HfSiO₄ (hafnium(IV) silicate) (I4₁/amd), (110)-oriented surface, slab thickness = 9.3 Å | HSE06@PBE | electron affinity 2.87 eV
Bi3SbTe6 (Pm), sheet, 2 layers | PBEsol+D3(BJ) | electron affinity 4.47 eV
ordered In₀.₂₅Ga₀.₂₅Al₀.₅N(112̄0) surface (P3m1), slab thickness = 6.5 Å | HSE06@PBE | electron affinity 3.89 eV
LaY3O6 (P3m1), (11-20) surface, 5.6 Å film | HSE06+D3(BJ) | electron affinity 1.14 eV